First-principles data

According to DFT-HSE06, cubic Ni6Zn2C (space group Fm-3m) has a density of electronic states g(E) within roughly 0.2 eV on either side of the Fermi level of 0.101 states/eV per atom.